Simulation summary

At the G0W0@ωB97X-D3(BJ)//ωB97X-D3(BJ) level, gaseous Rh(acac)3 (name: tris(acetylacetonato)rhodium) (remark: not checked against measurements) shows a BE of occupied level 25 (levels counted from the highest, degeneracies grouped) of 24.3 eV and a BE of occupied level 26 (levels counted from the highest, degeneracies grouped) of 31.2 eV. According to G0W0@ωB97X-D3(BJ)//ωB97X-D3(BJ), gaseous Hf(MeCp)2Me(OMe) (name: methoxo(methyl)bis(methylcyclopentadienyl)hafnium) (remark: not checked against measurements) has a BE of occupied level 25 (levels counted from the highest, degeneracies grouped) of 39.1 eV. At the G0W0@ωB97X-D3(BJ)//ωB97X-D3(BJ) level, gaseous Mo(iPrCp)2H (name: hydridobis(isopropylcyclopentadienyl)molybdenum) (remark: not checked against measurements) shows a BE of occupied level 25 (levels counted from the highest, degeneracies grouped) of 22.2 eV, a BE of occupied level 26 (levels counted from the highest, degeneracies grouped) of 25.0 eV and a BE of occupied level 27 (levels counted from the highest, degeneracies grouped) of 26.7 eV. According to G0W0@ωB97X-D3(BJ)//ωB97X-D3(BJ), gaseous GaCl(OiPr) (name: chloro(isopropoxo)gallium) (remark: not checked against measurements) has a BE of occupied level 25 (levels counted from the highest, degeneracies grouped) of 30.6 eV. At the G0W0@ωB97X-D3(BJ)//ωB97X-D3(BJ) level, gaseous MoCl3(OtBu) (name: (tert-butoxo)trichloromolybdenum) (remark: not checked against measurements) shows a BE of occupied level 25 (levels counted from the highest, degeneracies grouped) of 31.0 eV.